First-principles data

| Crystal | System | Functional | Remark | Result |
|---|---|---|---|---|
| a-In–Ga–Zn–O with cation ratio In:Ga:Zn = 1:3:2 | O atom (neighbours Ga at 1.93 Å (which has 5 O), Ga at 1.93 Å (5 O), In at 2.09 Å (5 O); 3.69 Å from the defect) at an O vacancy (charge +1; the missing O was bonded to 1 In, 1 Ga and 1 Zn; nearest metals In at 2.3 Å, Zn at 2.3 Å, Ga at 2.6 Å, Zn at 3.2 Å and Ga at 3.6 Å) | HSE06 on r2SCAN geometries | a learned potential made the glass; it may ionize in a larger cell; this form is never the stable one in HSE06 | s contribution to the local spin moment in the PAW sphere 0.007 electrons; α minus β p-electron population in the atom's PAW sphere 0.064 electrons |
| gas-phase dissociative ionization e⁻ + LaMe2(OH) → LaMe2⁺ + OH + 2 e⁻ | - | PBE0-D3(BJ)//ωB97X-D3(BJ) | not checked against measurements | thermodynamic threshold energy at 0 K 10.32 eV |
| gas-phase ion-pair formation e⁻ + SnCl(NMe2)2 → SnCl(NMe2)⁺ + NMe2⁻ + e⁻ | - | r2SCAN-D4//ωB97X-D3(BJ) | not checked against measurements; a structure keeps a stray imaginary mode | thermodynamic threshold energy at 0 K 8.07 eV |
| melt-quenched amorphous InGaZnO4 (quench rate 270 K/ps) | O atom (bonded to 2 In and 1 Ga at 1.81 to 2.14 Å), defect-free quenched configuration #6 | LAK on r2SCAN geometries | such values missed their lab check; a learned potential made the glass | ¹⁷O quadrupole coupling C_Q (eQV_zz/h) 4.42 MHz |
| the reaction H2O* + Cl* → HCl* + OH* on Si-terminated Mo5Si3(110) | - | RPBE//rev-vdW-DF2 | not checked against measurements | ΔE of reaction with adsorbates at infinite separation 0.63 eV |
| the gas-phase reaction Cr(dmp)3 → Cr(dmp)2 + dmp | dmp: 3-dimethylaminopropyl | a collision-limit estimate on PBE0-D3(BJ) | not checked against measurements | common logarithm of an upper bound on the high-pressure-limit rate constant in s⁻¹ at 200 °C 6.1; common logarithm of an upper bound on the high-pressure-limit rate constant in s⁻¹ at 300 °C 8.9; common logarithm of an upper bound on the high-pressure-limit rate constant in s⁻¹ at 400 °C 10.9 |
| SiGe (F-43m) with In replacing 0.926% of the Si atoms (2.2×10²⁰ cm⁻³) | ordered alloy, periodically repeated neutral dopants, lattice constants fixed at the undoped r2SCAN values, no SOC | TASK on r2SCAN geometries | not checked against measurements | computed intrinsic band gap of the host material 1.105 eV |
| Al(CH3CH(CH2)CH3)3 adsorbed on Al-terminated θ-CuAl2(001) precovered with 21.9 Cu per nm² | simulation cell of 1.83 nm² in the surface plane | rev-vdW-DF2 | this method missed its lab check on clean surfaces; the layer has a lower arrangement that the search missed; the layer is metastable | adsorption energy, with more negative values meaning stronger binding -2.22 eV |